Formula  System  Functional  Remark  Result
amorphous HfO2 film surface with an areal OH density of 6.7/nm²  reaction O-[C3H9Si]* + Hf(NEtMe)4 → O-Hf(NEtMe)3* + [C3H9Si]NEtMe (Hf(NEtMe)4 = tetrakis(ethylmethylamido)hafnium) at a full inhibitor layer of (dimethylamino)trimethylsilane (bound by SiMe3(NMe2) + H* → SiC3H9* + C2H7N; 2.5 per nm²), at a gas pressure of 10 Pa, in a 1.19 nm² simulation cell  transition-state theory on rev-vdW-DF2//r²SCAN+rVV10  not checked against measurements; one patch of a glass that a learned potential made; with estimated vibrations  common logarithm of the net per-site reaction rate in s⁻¹ at 150 °C, competition from other reactions ignored -34.3; common logarithm of the net per-site reaction rate in s⁻¹ at 250 °C, competition from other reactions ignored -28.5; common logarithm of the net per-site reaction rate in s⁻¹ at 350 °C, competition from other reactions ignored -24.6
β-Si3N4(0001) with 6.0 OH/nm² and 6.0 NH/nm²  reaction Ru(acac)2(CO)2 → Ru(acac)2(CO)* + CO (Ru(acac)2(CO)2 = bis(acetylacetonato)dicarbonylruthenium), at a gas pressure of 10 Pa, in a 1.50 nm² simulation cell  transition-state theory on r²SCAN+rVV10  this method missed its lab check on sticking probabilities; a lower path may exist; the saddle may be that of another motion; the slab has a lower form; with estimated vibrations  common logarithm of the net per-site reaction rate in s⁻¹ at 150 °C, competition from other reactions ignored -17.9; common logarithm of the net per-site reaction rate in s⁻¹ at 250 °C, competition from other reactions ignored -15.0; common logarithm of the net per-site reaction rate in s⁻¹ at 350 °C, competition from other reactions ignored -13.0; common logarithm of the net per-site reaction rate in s⁻¹ at 450 °C, competition from other reactions ignored -11.5
amorphous Al2O3 film surface with an areal OH density of 7.2/nm²  reaction O-H* + MoO2Cl2 → O-MoO2Cl* + HCl at a full inhibitor layer of (dimethylamino)trimethylsilane (bound by SiMe3(NMe2) + H* → SiC3H9* + C2H7N; 2.7 per nm²), less one molecule per cell,, at a gas pressure of 10 Pa, in a 1.11 nm² simulation cell  transition-state theory on optB88-vdW//r²SCAN+rVV10  not checked against measurements; one patch of a glass that a learned potential made; the slab has a lower form; with estimated vibrations  common logarithm of the net per-site reaction rate in s⁻¹ at 250 °C, competition from other reactions ignored 4.2; common logarithm of the net per-site reaction rate in s⁻¹ at 400 °C, competition from other reactions ignored 4.2; common logarithm of the net per-site reaction rate in s⁻¹ at 550 °C, competition from other reactions ignored 4.0
amorphous SiO2 film surface with an areal OH density of 4.1/nm²  reaction Ru(tmm)(CO)3 → Ru(tmm)(CO)2* + CO (Ru(tmm)(CO)3 = tricarbonyl(trimethylenemethane)ruthenium) at a full inhibitor layer of HCOOH (bound by HCOOH + OH* → CHO2* + H2O; 4.1 per nm²), at a gas pressure of 10 Pa, in a 1.45 nm² simulation cell  transition-state theory on r²SCAN+rVV10  not checked against measurements; an unconfirmed saddle; one patch of a glass that a learned potential made; the separated products may be too high; the slab has a lower form; with estimated vibrations  common logarithm of the net per-site reaction rate in s⁻¹ at 150 °C, competition from other reactions ignored -17.3; common logarithm of the net per-site reaction rate in s⁻¹ at 250 °C, competition from other reactions ignored -14.3; common logarithm of the net per-site reaction rate in s⁻¹ at 350 °C, competition from other reactions ignored -12.3
bare Ru(0001)  reaction Ru(PhEt)(Et-chd) → Ru(PhEt)* + Et-chd* (Ru(PhEt)(Et-chd) = (1-ethyl-1,4-cyclohexadiene)(ethylbenzene)ruthenium) at a full inhibitor layer of butanal (bound by butanal → C4H7O* + ½ H2; 3.8 per nm²), 1.57 nm² cell, gas at 10 Pa  transition-state theory on optB88-vdW//r²SCAN+rVV10  not checked against measurements; a surface atom is drawn up, over an unknown barrier; from a constrained structure, not a true saddle; its electronic state is in doubt; the final products' energy is unknown; the inhibitors move aside, over an unknown barrier; with estimated vibrations  common logarithm of the net per-site reaction rate in s⁻¹ at 150 °C, competition from other reactions ignored -51.6; common logarithm of the net per-site reaction rate in s⁻¹ at 250 °C, competition from other reactions ignored -41.8; common logarithm of the net per-site reaction rate in s⁻¹ at 350 °C, competition from other reactions ignored -35.1